Computed values

Compound	System	Functional	Remark	Result
alpha-Al$_2$O$_3$	complex formed by a substitutional magnesium impurity at the aluminum site and a substitutional nitrogen impurity at the oxygen site, charge +1, spin 1/2, about C1 symmetry, nucleus: N with 1 O at 1.42 Å, 2 Al at 1.93 to 2.06 Å and 1 Mg at 2.15 Å, part of the defect and with the most spin	DFT-HSE06	-	N$_p$↑ − N$_p$↓ in the atom's PAW sphere 0.513 electrons
near-surface outward diffusion of atomic N in the Si-terminated ZrSi$_2$(021) slab	c < a < b setting, N overlayer of 9.8 nm⁻² (6/cell), least-bound adatom moving from its lowest-energy site at 2.58–5.16 Å depth to its lowest-energy site at ≤ 2.58 Å, the rest remaining on the surface	BEEF-vdW on rescaled rev-vdW-DF2 geometries	not checked against measurements; the layer reconstructs the surface, and other reconstructions may be lower	ZPE-uncorrected overall barrier 0.52 eV
H interstitial in amorphous In-Ga-Sn-O (In:Ga:Sn = 4:1:1)	N = 155 atoms, sample 3, E$_F$ − E$_{CBM}$ = 0, with respect to ½H$_2$	DFT-HSE06	a learned potential made the glass; not checked against measurements; includes a lasting rearrangement of the glass	defect formation energy at the lowest-energy site (q = -1, OH beside two trapped electrons) -0.18 eV
monocation [Pb(C$_2$H$_7$O$_7$P$_2$)(H$_2$O)$_4$]⁺ in water solution	distorted pentagonal pyramidal, singlet, ligand bound by 2 phosphoryl O, protonated at alcohol O and phosphoryl O ×3; ligand, in any protonation state: 1-hydroxyethane-1,1-diphosphonate	ωB97M-V/SMD//B3LYP-D4 with no outer waters	-	intrinsic atomic orbital partial charge on lead 1.30 e; summed intrinsic-atomic-orbital charge over the 1-hydroxyethane-1,1-diphosphonate ligand -0.55 e; average H2O ligand charge (IAO) 0.06 e; IAO partial charge of the most positively charged hydrogen atom 0.449 e
rutile SnO$_2$(110) bearing terminal and bridging OH at 4.7 and 4.7 nm⁻² respectively	surface O atom (bonded to 3 Sn, and to Zn of the adsorbate; 2.1 Å below the adsorbate-free surface's top heavy atom) beside the adsorbed product of the step O-H* + O-ZnEt* → (O)2Zn* + C2H6 (earlier: ZnEt2 binds at O-H and loses Et as C2H6), adsorbed at an areal density of 0.78/nm²	r²SCAN+rVV10	the product may have lower forms	O-Sn bond length (min) 2.08 Å; d$_{max}$(O–Sn) 2.19 Å; surface–adsorbate O–Zn bond length 2.17 Å
zinc-blende ZnTe	substitutional aluminum impurity at the zinc site, ground-state configuration in each charge state	DFT-HSE06	not checked against measurements	isotropic elastic dipole in charge state +1 with the Fermi level at the VBM (positive for lattice expansion) 1.8 eV
unmodified gold (111)	ordered monolayer of the amine C12H27N (R-NH2 → RNH2*, R = dodecyl), packing density 5.49 molecules/nm², 2 per supercell	r²SCAN+rVV10 on rev-vdW-DF2 geometries	not checked against measurements; without the herringbone reconstruction; not every molecule is bonded to the surface	reaction energy per molecule relative to the uncoated surface and gas-phase molecules (negative = favorable) -1.65 eV
Ti at the coincidence interface of Cu(111) with two sheets of graphene	one solute atom per 0.66 nm², matched at 12:13 surface cells, rotated by 16.1°, graphene strained by -1.5% and -1.5%	r²SCAN+rVV10	not checked against measurements; an idealized interface, with no sites tried inside the graphene	free-surface segregation energy from a substitutional site in bulk Cu (negative if bound) (solute on the graphene fracture surface) 3.40 eV
(0001)-oriented wurtzite AlN between shorted (111)-oriented aluminum electrodes	8 cation planes thick, fcc Al strained to fit the film, abrupt single-domain model, polarized from bottom to top, with one N vacancy in the layer of cation plane 3 from the bottom, one per 58 Å², neutral cell, planes counted from the interface that the polarization points away from	r²SCAN+rVV10	not checked against measurements; an electrode reconstructed	local density of states at the Fermi energy in cation plane 1 0.0039 per eV per cation; local density of states at the Fermi energy in cation plane 2 0.00059 per eV per cation; local density of states at the Fermi energy in cation plane 3 7.4e-05 per eV per cation; local density of states at the Fermi energy in cation plane 4 1e-05 per eV per cation; local density of states at the Fermi energy in cation plane 5 4e-05 per eV per cation; local density of states at the Fermi energy in cation plane 6 0.00034 per eV per cation
monoclinic (P21/c) ZrO2 with Sr on 6.25% of the cation sites and W on 6.25% of the cation sites	stress-free, one quasi-random Zr28Sr2W2O64 cell	DFT (LDA)	not checked against measurements	average high-frequency dielectric constant ε$_∞$ 5.40
regular In-O bond in the near-interface region of Al$_2$O$_3$ on the cation-terminated (001) surface of In$_{0.5}$Ga$_{0.5}$As	0.5 Å into the amorphous Al2O3 from interface 1, the upper cation-terminated (001) face of In0.5Ga0.5As against Al2O3, total charge 0, reaction: among the atoms of In-O + HF, a step that breaks In-O and F-H and forms O-H	DFT-HSE06	one path at one site in one model; a more direct path may be much lower; not checked against measurements	saddle-point energy relative to the neutral site and HF at infinite separation 0.76 eV
initially clean TiN(100) with 11.2/nm² of its N exchanged for O	recoil ejection of O from the surface, outermost O atom with 4 O-Ti bonds to the surface, recoil along the outward surface normal, 0.71 nm² cell, 0 K	RPBE on r²SCAN geometries	not checked against measurements	E$_{removal}$ (neutral O to infinite separation, unrelaxed) 8.30 eV